Simulation summary

| crystal | system | functional | remark | q_Bader(Zr) with the core hole (hole charge included) [e] |
|---|---|---|---|---|
| bare monoclinic ZrO2(-111) | surface Zr atom (bonded to 6 O, and to O of the adsorbate; 0.9 Å below the adsorbate-free surface's top heavy atom; one of 2 alike) beside intact adsorbed CoCp(CO)2, coverage 0.75 per nm² | r2SCAN on r2SCAN+rVV10 geometries | less sure, as electrons probably drifted into a level that the hole pulls down | 2.66 |